Computed values

FeCo4Pd (P3m1, No. 156) | PBEsol+SOC | calculated band gap 0.00 eV
Nb4WCN4 (P-6m2, No. 187) | DFT (PBEsol) | density of states within about 0.2 eV of the Fermi level 0.245 states/eV per atom | shear modulus (Hill average) 216.1 GPa | Young's modulus (Hill average) 534.7 GPa | elastic constant C11 608.7 GPa | elastic constant C12 206.3 GPa | elastic constant C13 161.4 GPa
BaTe3 (P-421m) | DFT (PBEsol) | highest zone-centre vibration of the computed cell 147.3 cm⁻¹
In4Al3As2Sb5 (R3m, No. 160) | r2SCAN meta-GGA | formation energy -0.27 eV/atom